First-principles data

1. GaS multilayer of 4 layers with stacking sequence AbbA, BccB, CbbC, BccB, stacking listed bottom to top, anions in uppercase: LDA (remark: not checked against measurements) spacing between the facing atomic planes of layers 1 and 2 (from the bottom) 3.014 Å, spacing between the facing atomic planes of layers 2 and 3 (from the bottom) 3.056 Å, spacing between the facing atomic planes of layers 3 and 4 (from the bottom) 3.058 Å
2. 3-layer stack of α-In2Se3 (fourfold side down) in AbBcA CaAbC BcCaB stacking, stacking listed bottom to top, anions in uppercase: LDA (remark: not checked against measurements; rough, as the gap is nearly or fully closed) spacing between the facing atomic planes of layers 1 and 2 (from the bottom) 2.912 Å, spacing between the facing atomic planes of layers 2 and 3 (from the bottom) 2.912 Å